Simulation summary

Within HSE06, C on N's site next to Mg on Al's site in wurtzite AlN in P63mc (charge 0, spin 1, about Cs symmetry, nucleus: N with 4 Al at 1.89 to 1.90 Å, 2.94 Å from the atom with the most spin) (remark: the ground state is unsure) is found to have an isotropic ¹⁴N hyperfine coupling a of 2.38 MHz, an axial ¹⁴N hyperfine coupling b (A∥ = a + 2b) of 1.21 MHz, a quadrupole coupling eQVzz/h of ¹⁴N of 0.17 MHz, a field-gradient asymmetry η of 0.27, a net spin on the atom (in its Voronoi cell) of 0.040 electrons and a net s spin on the atom (in its PAW sphere) of 0.002 electrons.